gas-phase dissociation GeH3(OtBu)⁻ → GeH3⁻ + OtBu | ωB97M-V//ωB97X-D3(BJ) (remark: not checked against measurements; the ion is at best metastable) | dissociation energy at 0 K: 1.40 eV
the gas-phase dissociation Al(OEt)2⁺ (rearranged) → Al(OEt) + OEt⁺ (rearranged) | ωB97M-V//ωB97X-D3(BJ) (remark: not checked against measurements) | dissociation energy at 0 K: 2.23 eV
gas-phase dissociation HiPr-fmd⁺ → iPr-fmd + H⁺, parent molecule: N,N'-diisopropylformamidine | ωB97M-V//ωB97X-D3(BJ) (remark: not checked against measurements) | dissociation energy at 0 K: 9.67 eV
the gas-phase dissociation GaH3(CO)⁻ → GaH2(CO)⁻ + H | ωB97M-V//ωB97X-D3(BJ) (remark: not checked against measurements) | dissociation energy at 0 K: 2.64 eV
gas-phase dissociation MoO(OMe)⁺ → Mo(OMe) + O⁺ | ωB97M-V//ωB97X-D3(BJ) (remark: not checked against measurements) | dissociation energy at 0 K: 12.78 eV
gas-phase dissociation Cu(acac)(SMe2)⁺ → Cu(SMe2) + acac⁺ (rearranged), acac: acetylacetonato | ωB97M-V//ωB97X-D3(BJ) (remark: not checked against measurements; the double hybrid and the other functionals disagree) | dissociation energy at 0 K: 5.74 eV
the gas-phase dissociation SiMe3(iBu)⁺ → SiMe3 + iBu⁺ (rearranged) | ωB97M-V//ωB97X-D3(BJ) (remark: not checked against measurements) | dissociation energy at 0 K: 1.49 eV
gas-phase dissociation ZnMeF⁻ → ZnF + CH3⁻ | ωB97M-V//ωB97X-D3(BJ) (remark: not checked against measurements; the ion is at best metastable; a dipole-bound anion wouldn't show in this basis) | dissociation energy at 0 K: 3.17 eV